Relaxed structures from a DFT study of interstitial O near the interface of Al2O3 on Si(001)

They can include metastable forms and reference structures, such as a clean host or a free molecule. Learned potentials proposed many of the starting structures, and made any amorphous part.

A periodic cell (Al108H8O187Si208, charge -1, net moment 1 μB), relaxed in HSE06:
511
Lattice="10.8885 10.8885 0 -10.8885 10.8885 0 0.0498 0.3116 31.9149" pbc="T T T"
O -1.187 12.591 0.001
O 1.419 4.19 0.12
O -6.864 7.04 0.143
O 3.986 7.019 0.187
O 1.258 14.773 0.295
Si -2.531 2.564 0.54
Si -5.739 5.903 0.524
Si -4.904 10.387 0.498
Si 5.985 10.371 0.492
Si 0.232 5.268 0.574
Si 5.088 5.872 0.57
Si -2.569 13.454 0.558
Si 0.196 16.024 0.572
Si -0.204 0.438 0.675
Si 2.535 3.137 0.749
Si -7.88 8.186 0.724
Si -3.158 8.748 0.67
Si 7.715 8.717 0.67
Si -0.198 11.396 0.699
Si 2.969 8.142 0.8
Si -4.044 12.184 1.845
Si 6.87 12.173 1.816
Si 4.094 15.072 1.817
Si 1.366 17.741 1.783
Si -1.353 4.14 1.887
Si 1.354 6.879 1.921
Si 6.772 6.943 1.874
Si -4.089 6.966 1.87
Si -1.387 9.706 1.875
Si 9.496 9.659 1.869
Si -1.406 15.021 1.932
Si 1.398 1.513 2.005
Si 4.093 4.288 2.014
Si -6.605 9.622 1.997
Si 4.266 9.636 1.983
Si 1.372 12.383 2.094
Si 5.502 13.67 3.105
Si 0.032 19.135 3.149
Si -2.703 5.567 3.184
Si 0.005 8.302 3.203
Si -8.062 10.993 3.246
Si -5.387 13.677 3.177
Si 2.73 16.42 3.215
Si -2.732 16.456 3.212
Si -0.019 2.835 3.345
Si 2.828 10.989 3.268
Si 8.207 10.985 3.336
Si 2.706 5.59 3.376
Si -5.363 8.24 3.389
Si 5.501 8.244 3.381
Si -2.691 10.999 3.353
Si -0.033 13.739 3.366
Si -4.062 4.167 4.524
Si -9.485 9.611 4.541
Si -6.801 6.87 4.623
Si -1.351 6.933 4.58
Si 1.403 9.631 4.586
Si -6.752 12.38 4.613
Si 4.155 12.392 4.592
Si -4.061 15.064 4.575
Si 1.383 15.112 4.637
Si -1.343 17.819 4.568
Si -1.342 1.462 4.688
Si 1.362 4.197 4.684
Si 4.094 6.926 4.705
Si -4.018 9.616 4.712
Si 6.866 9.614 4.697
Si -1.347 12.357 4.71
Si -5.407 5.517 5.939
Si 2.758 2.826 5.991
Si -2.718 2.857 5.976
Si 5.478 5.526 5.978
Si 0.006 5.589 5.99
Si -8.146 8.266 5.954
Si -2.66 8.256 6.028
Si 2.733 8.298 6.013
Si -10.824 10.968 5.957
Si -5.409 11.013 6.001
Si 0.06 10.985 5.982
Si 5.483 11.021 5.99
Si -2.715 13.748 6.005
Si 2.763 13.729 5.959
Si 0.023 16.479 5.971
Si -2.656 19.147 6.013
Si -1.349 4.212 7.339
Si 4.116 4.191 7.341
Si -4.058 6.884 7.331
Si -6.788 9.63 7.326
Si 4.108 9.659 7.348
Si -9.489 12.337 7.338
Si 1.41 12.361 7.333
Si -1.33 15.109 7.338
Si 4.122 15.081 7.32
Si -4.044 17.782 7.341
Si 1.39 17.826 7.343
Si -1.293 20.527 7.341
Si 1.383 6.931 7.363
Si -1.292 9.637 7.352
Si -4.057 12.377 7.37
Si 6.838 12.38 7.358
Si 0.023 2.829 8.683
Si -2.692 5.561 8.716
Si 2.768 5.559 8.697
Si -5.413 8.271 8.684
Si 0.046 8.3 8.726
Si 5.481 8.281 8.688
Si -8.138 10.981 8.707
Si -2.66 11.007 8.698
Si 2.752 11.006 8.714
Si 8.231 11.009 8.691
Si -5.422 13.743 8.714
Si 0.032 13.726 8.687
Si 5.468 13.746 8.701
Si -2.677 16.454 8.717
Si 2.773 16.451 8.68
Si 0.05 19.189 8.714
Si 1.393 4.196 10.031
Si -4.028 9.635 10.036
Si 6.865 9.642 10.037
Si -6.778 12.361 10.036
Si 4.116 12.375 10.041
Si 1.401 15.094 10.029
Si -1.323 1.48 10.088
Si -4.05 4.203 10.068
Si -6.759 6.912 10.066
Si 4.133 6.916 10.066
Si -1.332 6.953 10.055
Si -9.499 9.646 10.098
Si 1.392 9.654 10.096
Si -1.319 12.371 10.085
Si -4.042 15.093 10.067
Si -1.323 17.846 10.054
Si -5.358 5.589 11.444
Si 0.041 5.587 11.368
Si -8.128 8.267 11.425
Si -2.681 8.297 11.442
Si 2.763 8.273 11.42
Si -5.369 11.037 11.365
Si 5.521 11.042 11.365
Si -8.15 13.706 11.387
Si -2.71 13.725 11.439
Si 2.742 13.715 11.39
Si 8.172 13.724 11.439
Si -5.353 16.478 11.441
Si 0.048 16.479 11.37
Si -2.678 19.187 11.441
Si -10.861 11.006 11.478
Si 0.029 11.009 11.477
Si -1.353 4.27 12.702
Si -6.706 9.662 12.674
Si 4.184 9.665 12.672
Si -6.73 15.043 12.686
Si 4.155 15.047 12.694
Si -1.346 15.159 12.703
Si 1.38 6.912 12.776
Si -1.369 9.664 12.848
Si -9.489 12.385 12.815
Si -4.06 12.352 12.829
Si 1.402 12.388 12.813
Si 6.826 12.352 12.834
Si 1.381 17.799 12.786
Si -3.99 6.944 12.855
Si 9.517 9.664 12.851
Si -3.987 17.833 12.853
Si 2.824 5.5 14.002
Si 2.822 16.386 14.017
Si -0.053 2.924 14.057
Si -5.361 8.405 14.108
Si 5.527 8.404 14.105
Si -8.028 10.973 14.062
Si 2.86 10.974 14.06
Si -0.047 13.813 14.06
Si -2.608 5.555 14.223
Si -0.008 8.26 14.16
Si -5.437 13.737 14.163
Si 5.446 13.736 14.166
Si -2.606 16.442 14.222
Si -0.013 19.147 14.163
Si -2.737 11.024 14.273
Si 8.147 11.02 14.276
Si 4.154 6.947 15.259
Si -6.736 6.95 15.265
Si 1.438 4.177 15.353
Si -9.45 9.655 15.356
Si 1.444 9.653 15.359
Si 1.439 15.059 15.37
Si -1.396 1.641 15.519
Si -1.39 12.529 15.519
Si -4.048 15.069 15.523
Si 6.835 15.071 15.52
Si -6.786 12.353 15.553
Si 4.096 12.35 15.555
Si -1.287 6.932 15.677
Si -4.118 9.678 15.713
Si 6.763 9.674 15.717
Si -1.29 17.815 15.68
Si -10.424 11.479 16.397
Si 0.461 11.47 16.408
Si -5.182 5.892 16.64
Si 5.702 5.885 16.64
Si 2.679 8.118 16.614
Si -8.734 13.165 16.557
Si 2.154 13.154 16.575
Si 2.672 19.011 16.611
Si 0.521 5.794 16.752
Si 0.518 16.681 16.762
Si -2.906 8.101 17.025
Si -2.925 13.612 17.045
Si 7.949 13.608 17.038
Si -2.913 18.98 17.024
O 1.573 7.005 17.145
Si -5.284 11.322 17.092
Si 5.59 11.317 17.097
O 1.568 17.896 17.142
O -4.023 6.902 17.265
O -4.033 17.785 17.277
O -3.912 12.269 17.509
O 6.962 12.267 17.505
H 0.155 0.305 17.826
H 4.925 5.323 17.759
O -7.306 8.715 17.789
O 3.594 8.7 17.794
H 0.141 11.169 17.831
H 4.943 16.221 17.771
O 2.177 2.359 18.217
O 0.435 5.037 18.201
O 2.195 13.233 18.235
O 0.436 15.929 18.214
O 8.527 8.75 18.383
O -2.364 8.755 18.392
O -2.615 3.355 18.459
O -2.594 14.243 18.467
O -5.69 11.272 18.72
O 5.185 11.275 18.729
Al 1.069 3.632 19.25
O -9.39 10.038 19.279
O 1.511 10.039 19.287
Al -9.272 11.747 19.284
Al 1.624 11.747 19.309
Al 1.064 14.517 19.256
Al -7.151 8.269 19.446
Al -3.857 11.784 19.416
Al 7.025 11.783 19.41
Al 3.74 8.273 19.458
O 2.504 4.68 19.596
O -5.449 7.624 19.577
O 5.442 7.621 19.612
O -2.101 11.504 19.621
O 8.784 11.506 19.596
O 2.5 15.556 19.606
O 0.352 2.055 19.688
Al 1.163 6.057 19.747
O 0.345 12.941 19.676
O -2.979 5.625 19.849
O -5.474 15.616 19.823
O 5.394 15.599 19.835
Al 1.166 16.933 19.769
Al -2.238 9.639 19.937
Al 8.651 9.636 19.921
O -2.954 16.507 19.875
Al -4.643 6.159 20.027
O 2.25 7.483 19.998
O 2.253 18.365 19.992
Al -3.254 3.784 20.139
O -0.195 7.213 20.087
Al -4.616 17.055 20.056
O -0.188 18.094 20.109
Al -3.228 14.671 20.151
O -3.982 10.165 20.297
O 6.915 10.163 20.287
O -4.294 13.203 20.307
O 6.579 13.196 20.307
Al 0.867 8.792 20.363
Al -6.439 11.095 20.403
Al 4.447 11.109 20.424
Al 0.86 19.676 20.351
O 2.897 11.941 20.538
O -7.978 11.95 20.488
Al -1.059 1.609 20.624
Al 3.911 4.452 20.578
O 0.284 4.684 20.567
Al -1.039 12.486 20.646
Al 3.894 15.311 20.6
O 0.283 15.56 20.584
Al -1.773 6.648 20.689
O -6.593 9.401 20.687
O 4.297 9.412 20.693
Al -1.755 17.524 20.728
O -0.707 9.637 20.802
O -0.715 20.529 20.794
Al -4.85 8.704 20.969
Al 6.038 8.727 20.972
O -1.824 3.139 21.138
O -2.801 8.122 21.085
O -2.8 19.004 21.086
O -1.804 14.017 21.171
O -6.74 13.938 21.612
O 4.137 13.914 21.64
O 6.123 6.635 21.798
O -4.789 6.652 21.764
O -5.65 11.635 21.899
O 5.258 11.622 21.919
O -0.292 0.943 22.048
O 3.429 5.517 22.011
O -0.222 11.827 22.043
Al -8.051 12.807 22.04
O 6.938 14.962 22.043
O 3.406 16.377 22.028
Al -0.439 4.483 22.139
O 1.387 9.223 22.119
Al 2.82 12.787 22.101
Al -5.027 13.406 22.057
Al 5.861 13.397 22.067
O -3.942 14.959 22.052
O 1.374 20.1 22.098
O -1.8 5.705 22.21
Al -0.428 15.308 22.162
O -1.782 16.574 22.248
O 1.558 3.136 22.369
O 1.544 14.004 22.413
Al -0.242 10.05 22.519
Al -0.246 20.929 22.513
O -4.658 9.152 22.733
O 6.251 9.158 22.737
Al 4.656 17.368 22.741
Al 4.668 6.497 22.763
Al -2.668 8.466 22.898
Al 8.203 8.463 22.895
Al -4.217 10.944 22.894
Al 6.693 10.951 22.924
O -3.53 12.577 22.907
O 7.383 12.58 22.903
Al -2.547 3.144 22.951
Al 2.193 4.666 22.977
O 0.745 5.639 23.035
Al -2.553 14.014 22.98
Al 2.186 15.526 23.024
Al -3.656 5.588 23.09
Al -3.653 16.473 23.11
O 0.73 16.485 23.064
O -6.909 7.979 23.236
O -0.878 8.32 23.182
O -2.505 10.254 23.176
O -0.893 19.191 23.161
O 3.998 8.004 23.255
O 8.381 10.238 23.258
O -8.722 11.792 23.289
O -0.799 3.206 23.405
Al -8.474 8.759 23.394
Al 2.444 8.818 23.426
O 2.205 11.778 23.392
Al 0.455 1.855 23.464
O -0.808 14.038 23.456
Al 0.455 12.676 23.563
Al 0.052 7.025 23.947
O -3.229 7.149 23.939
Al 0.004 17.875 23.932
O -5.612 13.636 23.951
O 5.3 13.634 23.954
O -5.391 16.471 23.985
O 5.504 16.466 23.955
O -3.221 18.048 23.964
O -0.138 10.856 24.25
O -0.092 21.685 24.242
O -2.91 4.37 24.299
Al -5.922 9.192 24.254
Al 4.994 9.203 24.292
O -2.928 15.242 24.314
O 2.996 4.168 24.445
O -5.185 10.842 24.465
O 5.752 10.85 24.501
O 3.001 15.05 24.489
O 1.489 7.88 24.583
O 1.456 18.722 24.555
O -7.722 9.758 24.699
Al -6.123 15.109 24.711
Al 4.775 15.11 24.7
O 3.228 9.773 24.754
Al -1.766 10.535 24.797
Al 9.173 10.495 24.846
Al -8.799 11.329 25.044
Al -5.845 12.321 25.063
Al 5.13 12.345 25.11
O 1.029 2.088 25.248
Al 2.193 11.357 25.188
O -0.589 6.142 25.328
O 1.105 12.96 25.347
O -0.63 17.034 25.345
Al -1.993 5.083 25.587
Al -3.501 7.701 25.625
O -5.193 8.297 25.608
O 5.72 8.293 25.635
O -2.407 9.093 25.575
O -7.479 12.45 25.634
Al -2.009 15.937 25.61
Al 7.416 7.694 25.659
O 8.577 9.06 25.692
O 3.512 12.494 25.735
Al 2.339 3.134 25.829
Al 2.405 14.022 25.946
O -2.457 11.544 26.073
Al 2.037 8.478 26.221
O 8.582 11.513 26.184
Al 1.996 19.363 26.169
O -9.455 10.254 26.442
O -3.095 6.152 26.453
O -5.069 12.927 26.54
O 5.957 12.974 26.543
O -6.352 15.266 26.483
O 4.575 15.31 26.456
O -3.136 17.001 26.458
O 1.889 4.888 26.622
O 1.543 10.238 26.564
O 1.874 15.778 26.662
O 3.476 18.379 26.696
O -0.994 4.249 26.815
O 3.485 7.452 26.773
O -0.984 15.083 26.79
Al 0.317 5.748 26.888
Al 0.281 16.662 26.891
Al 3.467 16.65 27.003
Al 3.452 5.723 27.075
O 0.79 7.516 27.13
Al -3.576 12.308 27.133
O 0.781 18.446 27.14
Al -2.709 9.842 27.238
Al 7.402 12.293 27.203
Al 5.212 8.148 27.42
Al -5.682 8.163 27.392
Al 8.246 9.778 27.351
O -3.631 8.349 27.592
O 7.245 8.313 27.635
O -1.022 9.813 27.705
O -8.103 13.767 27.689
Al -6.133 13.796 27.701
Al 4.806 13.798 27.706
Al -10.47 10.89 27.763
O 2.946 13.885 27.85
Al -1.201 3.041 28.042
Al 0.593 10.777 28.027
Al -1.183 13.812 27.963
O -0.94 20.643 27.951
O -2.92 13.571 28.095
Al -3.24 6.673 28.178
O -3.858 10.94 28.175
O 7.104 10.906 28.216
O 7.986 13.576 28.218
Al -3.274 17.517 28.181
O -0.256 1.563 28.346
O -5.177 6.63 28.263
O 5.663 6.575 28.276
Al -0.3 8.296 28.278
O -6.197 9.468 28.355
O 4.72 9.476 28.353
O -0.281 12.353 28.432
Al -0.24 19.043 28.471
O 0.458 16.243 28.647
O -1.5 17.867 28.597
O 0.525 5.289 28.666
O -1.442 7.059 28.661
Al 1.922 15.261 28.677
Al 1.922 4.228 28.756
O 3.365 5.266 28.838
O -6.432 12.281 28.808
O 4.647 12.36 28.835
O 3.339 16.375 28.764
O -9.069 10.978 28.941
Al -8.158 12.461 28.94
O 5.637 14.807 28.948
O -5.216 14.681 28.952
Al -5.421 10.781 29.115
Al 5.486 10.804 29.107
O 2.087 11.326 29.113
O -2.835 5.272 29.251
O 0.716 9.295 29.253
O -2.949 16.169 29.311
Al 5.055 5.397 29.425
Al 4.994 16.403 29.418
Al 2.984 12.788 29.483
Al -3.501 14.532 29.515
Al 7.293 14.616 29.539
Al -1.024 5.5 29.637
O -1.107 14.431 29.64
Al -1.091 16.331 29.608
O -0.924 3.57 29.719
O 1.682 2.753 29.84
O 1.485 13.931 29.767
O 0.581 19.52 29.855
Al 0.014 2.12 30.177
Al -0.013 13.079 30.153
Al -9.457 9.965 30.377
Al 1.6 10.227 30.379
O 5.721 10.798 30.84
O -5.176 10.88 30.842
H 3.279 15.626 30.919
O -5.213 5.705 30.99
O -10.441 11.364 31.043
O 0.477 11.461 31.087
O -5.38 16.438 31.061
O -0.496 6.09 31.186
H 8.181 8.622 31.211
H -2.691 8.666 31.206
O 3.293 13.159 31.249
O -3.386 14.053 31.163
O 7.551 14.112 31.156
O -0.561 16.799 31.19
O -8.282 9.569 31.526
O 2.388 9.355 31.558
H -7.52 13.692 31.578
O -1.109 1.979 31.884
Si 2.874 14.584 31.902
